Calculated properties

When the (11-20) surface of ScNb (P-6m2) (6.1 Å film) is calculated with MACE-MPA-0 (machine-learned potential), the γ_surf is 1.2 J m-2.

We ran DFT-PBE on Ga2Al2Sb3As (11-20) (R3m) (4.3 Å film) and found that its γ_surf is 0.4 J m-2.

When HfZr2N3 (001) (Immm) (19.3 Å film) is calculated with PET-OMat-S (machine-learned potential), the γ_surf is 2.1 J m-2.

We ran PET-MAD-S 1.6 (machine-learned potential) on ZrTiGe2Si2 (110) (F222) (4.3 Å film) and found that its γ_surf is 1.1 J m-2.

When the (111) surface of Mo (Im-3m) (4.5 Å film) is calculated with DFT (LDA) (remark: doubtful: it includes the strain energy of another functional's geometry), the γ_surf is 3.4 J m-2. Measurements on Mo (Im-3m) find a mean surface energy of 2.6 J/m².

We ran SevenNet-l3i5 (machine-learned potential) on the (111) surface of ThTl3 (Pm-3m) (11.0 Å film) and found that its γ_surf is 0.4 J m-2.

When TiAl (100) (P4/nmm) (9.8 Å film) is calculated with vdW-DF-cx (remark: doubtful: it includes the strain energy of another functional's geometry), the γ_surf is 2.0 J m-2.

We ran PET-MAD-S 1.6 (machine-learned potential) on Sn2AsI (11-20) (R-3m) (4.2 Å film) and found that its γ_surf is 0.2 J m-2.

We ran PET-OMat-S (machine-learned potential) on MoFeP (100) (Pnma) (11.7 Å film) and found that its γ_surf is 2.9 J m-2.

We ran PW91 on GeTe (10-10) (P6_3/mmc) (18.4 Å film) (remark: doubtful: it includes the strain energy of another functional's geometry) and found that its γ_surf is 0.2 J m-2.

We ran DFT-r2SCAN on the (110) surface of zinc-blende NbN (F-43m) (10.1 Å film) and found that its γ_surf is 1.0 J m-2.

We ran DFT-PBE on the (001) surface of molybdomenite (PbSeO3) (19.2 Å film) and found that its γ_surf is 0.1 J m-2.

We ran DFT-PBEsol on the (10-10) surface of Pd2Si (P-62m) (5.6 Å film) (remark: doubtful: it includes the strain energy of another functional's geometry) and found that its γ_surf is 1.9 J m-2.

We ran DFT-PBE on FeB-type TiSi (010) (7.3 Å film) and found that its γ_surf is 1.9 J m-2.

We ran DFT-r2SCAN on zinc-blende InP (110) (10.5 Å film) (remark: doubtful: it includes the strain energy of another functional's geometry) and found that its γ_surf is 0.7 J m-2. Experiment gives it a surface energy of 0.86 J/m² ((110) face, fracture surface energy).

We ran PET-OMAD-S (machine-learned potential) on Pb4SnS5 (100) (I4/mmm) (8.5 Å film) and found that its γ_surf is 0.3 J m-2.

When NiCu2 (001) (I4/mmm) (5.3 Å film) is calculated with SevenNet-l3i5 (machine-learned potential), the γ_surf is 1.5 J m-2.

When GaAl2N2As (100) (I-4m2) (6.8 Å film) is calculated with PET-OMat-S (machine-learned potential), the γ_surf is 0.8 J m-2.

We ran revPBE on HfPtSi (001) (Pnma) (11.3 Å film) (remark: doubtful: it includes the strain energy of another functional's geometry) and found that its γ_surf is 2.1 J m-2.

When the (001) surface of galena (PbS) (12.0 Å film) is calculated with DFT-PBE, the γ_surf is 0.2 J m-2.

When the (010) surface of Hf2Ti2NbN5 (Imm2) (6.6 Å film) is calculated with DFT-PBE (remark: doubtful: it includes the strain energy of another functional's geometry), the γ_surf is 1.4 J m-2.

We ran DFT-PBE on the (100) surface of Mg2SnSiN4 (I-4) (4.7 Å film) and found that its γ_surf is 1.5 J m-2.

When the (111) surface of ceria (CeO2) (Fm-3m) (6.2 Å film) is calculated with MACE-MPA-0 (machine-learned potential), the γ_surf is 0.6 J m-2. In the lab, CeO2 (Fm-3m) shows a mean surface energy of 1.16 J/m² (surface enthalpy, anhydrous surface, averaged over facets, calorimetry on nanoparticles).

We ran DFT-PBE on NbTiO4 (010) (Cmmm) (10.2 Å film) and found that its γ_surf is 0.5 J m-2.

When HfSiC2 (11-20) (P3m1) (8.3 Å film) is calculated with DFT-PBE (remark: doubtful: it includes the strain energy of another functional's geometry), the γ_surf is 1.6 J m-2.

We ran DFT-PBE on AlBN2 (11-20) (R3m) (7.2 Å film) and found that its γ_surf is 1.2 J m-2.

We ran MACE-MPA-0 (machine-learned potential) on MoGeSi (110) (I4mm) (4.6 Å film) and found that its γ_surf is 1.5 J m-2.

We ran DFT-PBE on TaW (010) (Cmmm) (13.9 Å film) and found that its γ_surf is 2.7 J m-2.

When Y2Sc3N5 (010) (Immm) (9.3 Å film) is calculated with DFT-PBE (remark: doubtful: it includes the strain energy of another functional's geometry), the γ_surf is 1.0 J m-2.

When the (11-20) surface of CoCu (P-6m2) (5.0 Å film) is calculated with MACE-MPA-0 (machine-learned potential), the γ_surf is 1.8 J m-2.

When CoNiSi2 (001) (P2_1) (4.5 Å film) is calculated with DFT-PBE, the γ_surf is 1.3 J m-2.

We ran DFT-PBEsol on rock-salt TaC (001) (Fm-3m) (4.4 Å film) and found that its γ_surf is 2.0 J m-2. In the lab, TaC (phase not stated) shows a mean surface energy of 1.29 J/m² (1373 K).